Computed values

formula & case & method & remark & net areal density of Ir atoms added per cycle at 100 °C [atoms/nm²] \\
\hline
Ir growth on Ir(100) by thermal ALD, half-cycle A: Ir(CH2CHCH2)3, half-cycle B: H2O & doses: 10 Pa for 2 s then 100 Pa for 10 s, with 5 s purges & a mean-field microkinetic model on optB88-vdW//rev-vdW-DF2 (worse than guessing on published processes) & this model missed its lab check; the model has no sink for the precursor's carbon, so any that stays limits growth; no growth of Ir, with solid C favoured; that may be false, as this functional puts deposition too far uphill & 0.00 \\